Simulation summary

Compound	Space group	Case	Functional	Remark	Mean electron mass [m_e]
Ba8ZnHg3As2P6	P1	-	PBEsol	doubtful: the gap is so narrow that the bands may be inverted	0.13
Na2Pb2S3	C2/m	-	PBEsol	-	0.49
AlNbO$_{4}$	C2/c	-	PBEsol	doubtful	3.80
FrCs$_{3}$H$_{4}$O$_{4}$	P1	-	r2SCAN	-	0.35
Hf$_{2}$PtS$_{3}$Se$_{3}$	Cm	nanosheet, layer count 1	rVV10	doubtful	1.09
MgV$_{2}$Cl$_{6}$	C2/m	nanosheet, layer count 1	rVV10	not the ground state; doubtful	1.17
Ba$_{8}$CaSe$_{3}$Te$_{6}$	P31m	-	LDA	-	0.36
Rb$_{2}$NiCl$_{5}$	I4mm	-	PBEsol	-	1.58
SnGeSeTe	R3m	-	PBEsol	doubtful: the gap is so narrow that the bands may be inverted	0.12
Ba$_{4}$Cd$_{2}$As$_{3}$P	Cm	-	r2SCAN	-	0.60
CaSb$_{2}$O$_{4}$	C2/m	-	r2SCAN+D3(BJ)	-	0.91
At$_{2}$BrCl$_{5}$	Cm	-	SCAN+rVV10	doubtful	0.91
Ga2Al8P4Sb5As	C2	-	PBEsol	-	0.17
Cu3AgN4C4O4	P-1, no. 2	-	TM	-	0.74
MgBiO$_{3}$	R-3	-	HSE06	-	0.62
Hf2ZrSn2S10	Cm	sheet, 2 layers	HSE06+D3(BJ)	-	0.47
Sr$_{4}$ZnCdO$_{6}$	C2/m	-	r2SCAN	-	0.41
BaCaZnNSb	P2$_{1}$/m	-	optB88-vdW	-	0.78
RbCl$_{3}$	P-1	-	EV93	doubtful	0.75
Ca$_{4}$Ag$_{4}$Te$_{4}$ICl$_{3}$	Cm	-	rev-vdW-DF2	-	0.26
AlGa$_{4}$N$_{3}$As$_{2}$	P1	-	AK13	-	0.15
Tl$_{2}$MnGeCl$_{6}$	R-3	-	BEEF-vdW	not the ground state	1.00
InAl3P2Sb2	P3m1	-	PBEsol	doubtful: the gap is so narrow that the bands may be inverted	0.21
Hf$_{2}$SnGeO$_{8}$	I-4m2	-	r2SCAN	-	0.45